Simulation summary

Crystal  Symmetry  Case  Functional  Remark  Total spin population on the Hf atoms [electrons]  Total spin population on the O atoms [electrons]  Total spin population on the Si atoms [electrons]  Total spin population on the Y atoms [electrons]
monoclinic HfO2  P21/c  Si on Hf's site next to Y on Hf's site, charge 0, spin 1/2, about C1 symmetry  DD-PBE0 on HSE06 geometries  a lower, rearranged state exists  -0.02  1.02  0.00  0.00